PBEsol ΔSCF on HSE06 geometries predicts that an N atom (bonded to 3 Si at 1.75 to 1.77 Å; 2.2 Å from the defect's centre; 4.4 Å into the amorphous Si3N4 from the interface) at interstitial H (charge -1; 4.6 Å into the amorphous Si3N4 from the interface) in a stack of Si₃N₄/Si(001) stack (remark: atoms' shifts narrowly missed their lab check; one small model of the interface) has a core-level N 1s binding-energy shift (relative to the same atom without the defect) of -0.33 eV, an initial-state part of the N 1s shift (relative to the same atom without the defect) of -0.31 eV and a final-state (screening) part of the N 1s shift (relative to the same atom without the defect) of -0.02 eV.
r2SCAN ΔSCF on r2SCAN+rVV10 geometries predicts that an N atom (in a molecule with no bond to the surface; bonded to 2 C) of intact adsorbed 1,2,4-triazole on Si(100)-(2×1), with one OH and one H on each dimer, and every OH on the same side of the row (coverage 0.85 per nm²) (remark: not checked against measurements; the surface is metastable, as it has a lower form) has a core-level N 1s binding-energy shift (relative to N bonded to 2 C in gaseous triazole) of -1.25 eV, an initial-state part of the N 1s shift (relative to N bonded to 2 C in gaseous triazole) of 0.06 eV and a final-state (screening) part of the N 1s shift (relative to N bonded to 2 C in gaseous triazole) of -1.31 eV.
HSE06 ΔSCF on r2SCAN geometries predicts that Hf on Y's site next to N on O's site in cubic Y2O3 (space group Ia-3) (charge 0, on the Y site with 6 O at 2.25 to 2.33 Å, atom: N with 1 Hf at 2.03 Å and 3 Y at 2.27 to 2.35 Å, part of the defect) (remark: such values missed their lab check) has a core-level N 1s binding-energy shift (relative to N on O's site at charge -1) of 0.78 eV.
r2SCAN ΔSCF on r2SCAN+rVV10 geometries gives an N atom (bonded to 2 C and Hf) of intact adsorbed HfCp(NMe2)3 on Rh(111) (clean surface) (coverage 1.01 per nm²) (remark: not checked against measurements; partly dissociated, with a bond stretched by over 18%; the hole is probably overscreened in this small cell; a charge-transfer final state, so the main line may lie higher) a core-level N 1s binding-energy shift (relative to N bonded to 2 C and Hf in gaseous HfCp(NMe2)3, a mean over 3 such atoms, after adding the adsorbate-free surface's work function) of 0.35 eV and a final-state (screening) part of the N 1s shift (relative to N bonded to 2 C and Hf in gaseous HfCp(NMe2)3, a mean over 3 such atoms, after adding the adsorbate-free surface's work function) of -1.58 eV.
HSE06 ΔSCF on r2SCAN geometries gives a pair made of a H interstitial and Zr replacing Al in AlN (charge 0, atom: N with 3 Al at 1.86 to 1.91 Å and 1 Zr at 2.05 Å, 2.1 Å from the defect) (remark: such values missed their lab check) a core-level N 1s binding-energy shift (relative to the perfect crystal) of -0.24 eV.
PBEsol ΔSCF on r2SCAN+rVV10 geometries predicts that an N atom (in C6H18N3Zr; bonded to 2 C and Zr; accepting an H bond from O; one of 3 alike) of the adsorbed product of the step O-H* + Zr(NMe2)4 → O-Zr(NMe2)3* + HNMe2 on amorphous Ta2O5 with 4.7 OH per nm² (coverage 0.79 per nm²) (remark: not checked against measurements; one small patch, and a learned potential made the glass; the surface is metastable, as it has a lower form; the product may have lower forms) has a core-level N 1s binding-energy shift (relative to N bonded to 2 C and Zr in gaseous Zr(NMe2)4) of -0.30 eV.
r2SCAN ΔSCF on r2SCAN+rVV10 geometries predicts that an N atom (bonded to H and 2 C, and to Si of the surface) of intact adsorbed HNMe2 on amorphous SiO₂ surface at a coverage of 4.1 F atoms per nm² (coverage 0.69 per nm²) (remark: not checked against measurements; one small patch, and a learned potential made the glass; the surface is metastable, as it has a lower form) has a core-level N 1s binding-energy shift (relative to N bonded to H and 2 C in gaseous HNMe2) of 2.08 eV, an initial-state part of the N 1s shift (relative to N bonded to H and 2 C in gaseous HNMe2) of 3.18 eV and a final-state (screening) part of the N 1s shift (relative to N bonded to H and 2 C in gaseous HNMe2) of -1.10 eV.
PBEsol ΔSCF on r2SCAN+rVV10 geometries predicts that an N atom (in C4H12NSi; bonded to 2 C and Si, and to Ga of the surface) of reacted SiMe2(NMe2)2 (split into C4H12NSi (on Ga and O) and C2H6N (on Ga)) on pristine (010) facet of β-phase Ga₂O₃ (coverage 0.73 per nm²) (remark: not checked against measurements; the surface is metastable, as it has a lower form; other products may be lower) has a core-level N 1s binding-energy shift (relative to N bonded to 2 C and Si in gaseous SiMe2(NMe2)2) of 1.70 eV.
r2SCAN ΔSCF predicts that interstitial Ti in wurtzite GaN (space group P63mc) (charge +4, atom: N with 1 Ti at 1.82 Å and 3 Ga at 2.03 to 2.07 Å, 1.8 Å from the defect) (remark: such values missed their lab check) has a core-level N 1s binding-energy shift (relative to the perfect crystal) of 2.06 eV, an initial-state part of the N 1s shift (relative to the perfect crystal) of 2.37 eV and a final-state (screening) part of the N 1s shift (relative to the perfect crystal) of -0.31 eV.
HSE06 ΔSCF gives an N atom (bonded to 3 Si at 1.70 to 1.82 Å; 2.8 Å from the defect's centre; 1.6 Å into the amorphous Si3N4 from the interface) at an N dangling bond (backed by two Si) with Se in place of the N (charge +1; spin moment 1 μB; 4.2 Å into the amorphous Si3N4 from the interface) in a stack of SiO₂/Si₃N₄ stack (remark: atoms' shifts narrowly missed their lab check; one small model of the interface; the mean of any spin-split line) a core-level N 1s binding-energy shift (relative to the same atom without the defect) of 0.28 eV.
HSE06 ΔSCF on r2SCAN+rVV10 geometries predicts that an N atom (bonded to 2 C and Ti, and to Zr of the surface; one of 2 alike) of intact adsorbed Ti(NMe2)4 on bare monoclinic ZrO2(-111) (coverage 0.75 per nm²) (remark: not checked against measurements) has a core-level N 1s binding-energy shift (relative to N bonded to 2 C and Ti in gaseous Ti(NMe2)4) of -0.17 eV.
HSE06 ΔSCF on r2SCAN geometries gives a pair made of Ti replacing Si and Mg replacing Si in β-Si₃N₄ (space group P6₃/m, hexagonal) (charge -2, atom: N with 1 Si at 1.66 Å, 1 Ti at 1.77 Å and 1 Mg at 1.95 Å, 1.8 Å from the defect) (remark: such values missed their lab check) a core-level N 1s binding-energy shift (relative to the same site in the perfect crystal) of -2.69 eV and a core-level N 1s binding-energy shift (relative to the mean over N's sites in the perfect crystal) of -2.59 eV.
HSE06 ΔSCF predicts that an added N atom (bonded to 3 Si at 1.83 to 1.87 Å; 0.8 Å into the Si from the interface) at a Si dangling bond (backed by three Si, a centre of the Pb family) with N in place of the Si (charge 0; 0.8 Å into the Si from the interface) in a stack of Si₄O₅N₂/Si(001) stack (remark: atoms' shifts narrowly missed their lab check; one small model of the interface; includes this model's interface dipole) has a core-level N 1s binding-energy shift (relative to the mean line inside the amorphous Si4O5N2 without the defect) of -0.23 eV.
HSE06 ΔSCF on r2SCAN+rVV10 geometries gives an N atom (in H3N2; bonded to 2 H and N, and to Zn of the surface) of the adsorbed product of the step N2H4 → NHNH2* + H* (N2H4 dissociates at a bond to H) on adsorbate-free wurtzite-type ZnO(101̄0) (coverage 0.75 per nm²) (remark: not checked against measurements; the product may have lower forms) a core-level N 1s binding-energy shift (relative to N bonded to 2 H and N in gaseous N2H4) of -0.48 eV.
HSE06 ΔSCF on r2SCAN+rVV10 geometries predicts that an N atom (bonded to 2 C and Al, and to Al of the surface; one of 3 alike) of intact adsorbed Al(NMe2)3 on clean α-Al₂O₃(0001) (coverage 0.73 per nm²) (remark: not checked against measurements; partly dissociated, with a bond stretched by over 18%) has a core-level N 1s binding-energy shift (relative to N bonded to 2 C and Al in gaseous Al(NMe2)3) of 0.43 eV.
HSE06 ΔSCF on r2SCAN geometries gives a pair made of a Sn substitutional and a N substitutional in diamond (C) (charge -1, atom: N with 2 C at 1.35 Å and 1 Sn at 1.84 Å, part of the defect) (remark: such values missed their lab check; one k-point can split like atoms by about 0.3 eV) a core-level N 1s binding-energy shift (relative to N on C's site at charge +1) of -7.47 eV.
PBEsol ΔSCF on r2SCAN+rVV10 geometries predicts that an N atom (bonded to 2 C and Hf, and to Mg of the surface; one of 3 alike) of intact adsorbed Hf(NEtMe)4 on clean (100) surface of MgO (coverage 0.71 per nm²) (remark: not checked against measurements) has a core-level N 1s binding-energy shift (relative to N bonded to 2 C and Hf in gaseous Hf(NEtMe)4) of -0.47 eV.
PBEsol ΔSCF on HSE06 geometries gives an N atom (bonded to 2 Al at 1.80 to 1.81 Å and 1 Ga at 1.84 Å; 0.0 Å from the defect's centre; 0.9 Å into the Al0.25Ga0.75N from the interface at the N face (000-1) of Al0.25Ga0.75N) at an N dangling bond (backed by two Al and one Ga) (charge -1; 0.9 Å into the Al0.25Ga0.75N from the interface at the N face (000-1) of Al0.25Ga0.75N) in a stack of Si₃N₄/Al₀.₂₅Ga₀.₇₅N (polar faces) (remark: atoms' shifts narrowly missed their lab check; one small model of the interface) a core-level N 1s binding-energy shift (relative to the mean line inside the Al0.25Ga0.75N without the defect) of -1.84 eV, an initial-state part of the N 1s shift (relative to the mean line inside the Al0.25Ga0.75N without the defect) of -2.02 eV and a final-state (screening) part of the N 1s shift (relative to the mean line inside the Al0.25Ga0.75N without the defect) of 0.18 eV.
HSE06 ΔSCF on r2SCAN+rVV10 geometries gives an N atom (bonded to 2 C and Ta, and to Hf of the surface) of intact adsorbed Ta(NMe2)5 on amorphous HfO₂ with 6.7 OH groups/nm² (coverage 0.84 per nm²) (remark: not checked against measurements; one small patch, and a learned potential made the glass; a bond of the surface opens) a core-level N 1s binding-energy shift (relative to N bonded to 2 C and Ta in gaseous Ta(NMe2)5, a mean over 5 such atoms) of -0.22 eV.
r2SCAN ΔSCF on r2SCAN+rVV10 geometries predicts that an N atom (bonded to H and 2 C, and to Ru of the surface) of intact adsorbed HNEt2 on Ru(0001) (clean surface) (coverage 0.99 per nm²) (remark: not checked against measurements) has a core-level N 1s binding-energy shift (relative to N bonded to H and 2 C in gaseous HNEt2, after adding the adsorbate-free surface's work function) of 0.22 eV, an initial-state part of the N 1s shift (relative to N bonded to H and 2 C in gaseous HNEt2, after adding the adsorbate-free surface's work function) of 3.13 eV and a final-state (screening) part of the N 1s shift (relative to N bonded to H and 2 C in gaseous HNEt2, after adding the adsorbate-free surface's work function) of -2.91 eV.
PBEsol ΔSCF on HSE06 geometries predicts that an N atom (bonded to 4 Ga at 1.91 to 1.97 Å; 2.6 Å from the defect's centre; 1.6 Å into the GaN from the interface at the Ga face (0001) of GaN) at an N vacancy with added F (charge 0; 2.2 Å into the GaN from the interface at the Ga face (0001) of GaN) in a stack of Al₀.₂₅Ga₀.₇₅N coherently grown on (0001)-oriented GaN (remark: atoms' shifts narrowly missed their lab check; one small model of the interface; the alloy is an ordered stand-in) has a core-level N 1s binding-energy shift (relative to the mean line inside the GaN without the defect) of 0.04 eV, an initial-state part of the N 1s shift (relative to the mean line inside the GaN without the defect) of 0.01 eV and a final-state (screening) part of the N 1s shift (relative to the mean line inside the GaN without the defect) of 0.03 eV.
PBEsol ΔSCF on r2SCAN geometries predicts that an N atom (bonded to 5 Ti at 2.09 to 2.27 Å and 1 La at 2.87 Å; bonded to the added La; in the electrode's outer plane) at La on Hf's site (2.8 Å into the monoclinic HfO2(010) from the electrode's outer plane) in a stack of monoclinic HfO₂(010) slab contacted on both sides by TiN(001), with a surplus of 3.7 O atoms nm⁻² (remark: atoms' shifts narrowly missed their lab check; one small model of the interface) has a core-level N 1s binding-energy shift (relative to the same atom without the defect) of 0.13 eV, an initial-state part of the N 1s shift (relative to the same atom without the defect) of 0.17 eV and a final-state (screening) part of the N 1s shift (relative to the same atom without the defect) of -0.04 eV.
HSE06 ΔSCF predicts that an N atom (bonded to 1 Al at 1.79 Å and 2 Ga at 1.84 to 1.85 Å; 0.0 Å from the defect's centre; 1.0 Å into the Al0.25Ga0.75N from the interface at the N face (000-1) of Al0.25Ga0.75N) at an N dangling bond (backed by two Ga and one Al) (charge -1; 1.0 Å into the Al0.25Ga0.75N from the interface at the N face (000-1) of Al0.25Ga0.75N) in a stack of SiO₂/Al₀.₂₅Ga₀.₇₅N (polar faces) (remark: atoms' shifts narrowly missed their lab check; one small model of the interface) has a core-level N 1s binding-energy shift (relative to the mean line inside the Al0.25Ga0.75N without the defect) of -1.97 eV.
PBEsol ΔSCF on HSE06 geometries predicts that an N atom (bonded to 3 Si at 1.79 to 1.82 Å; 2.4 Å from the defect's centre; 5.0 Å into the amorphous Si3N4 from the interface at the Ga face (0001) of GaN) at an N vacancy (charge -1; 3.7 Å into the amorphous Si3N4 from the interface at the Ga face (0001) of GaN) in a stack of Si₃N₄/GaN (polar faces) (remark: atoms' shifts narrowly missed their lab check; one small model of the interface; includes a wider rearrangement of the stack; atoms move off their sites; a lower structure may be missing) has a core-level N 1s binding-energy shift (relative to the same atom without the defect) of -0.30 eV, an initial-state part of the N 1s shift (relative to the same atom without the defect) of -0.04 eV and a final-state (screening) part of the N 1s shift (relative to the same atom without the defect) of -0.26 eV.